DFT results

The (10-11) surface of Li4CaSb2 (R-3m) (7.9 Å film) was studied in DFT-r2SCAN, where its valence band maximum below the vacuum level equals 2.61 eV. A Br-on-Te substitution (BrTe) in orthorhombic ScTeS (Cmcm) (on 1 of 12 sublattice sites) was studied in optB88-vdW, where its density of states within about 0.4 eV of the Fermi energy equals 0.331 states/eV per atom. Within DFT-r2SCAN, HfZrTi2Cu4Si8 (I4mm) is found to have a density of states within about 0.4 eV of the Fermi energy of 0.385 states/eV per atom and an energy of mixing ΔE_mix (reference states: ZrTiCu2Si4 and HfTiCu2Si4, both in space group P4mm) of 0.247 meV atom⁻¹. A (0 1 0) slab of orthorhombic CrPt5 (Cmmm) (5.8-Å-thick slab) was studied in HISS, where its vacuum work function equals 5.57 eV. A (11-20) slab of trigonal SrZn2F6 (P-31m) (8.0-Å-thick slab) was studied in PET-MAD-S 1.6 (machine-learned potential), where its specific surface energy equals 0.63 J/m². Within r2SCAN+D3(BJ)-ATM, a Rh-on-Si substitution (RhSi) in zircon-type ZrSiO4 (on 1 of 6 sublattice sites) is found to have a substitution energy of 9.79 eV. A Li-on-Mg substitution (LiMg) in trigonal MgYAlGe2 (P3m1) (x_Li = 11.1%) was studied in TM, where its density of states within about 0.4 eV of the Fermi energy equals 0.177 states/eV per atom. tetragonal NiAu4Zn3 (P4/mmm) was studied in AM05 (remark: doubtful: it includes the strain energy of another functional's geometry), where its heat of formation equals -0.16 eV atom⁻¹.